| crystal | symmetry | system | method | remark | VBM depth below vacuum [eV] |
|---|---|---|---|---|---|
| tetragonal Ag1 La1 O1 Se1(101) | P4/nmm, #129 | 11.2 Å slab | HISS+SOC | - | 3.65 |
| Cl2 P1 Rh1 | - | freestanding sheet | DFT (PBEsol) | doubtful | 6.95 |
| orthorhombic sodium peroxide (NaO) | Immm, #71 | (010) surface, 14.5 Å slab | r2SCAN meta-GGA | - | 4.03 |
| Mo2S3Te | Pmc21 | sheet, 1 layer | HSE06 hybrid DFT | doubtful | 6.46 |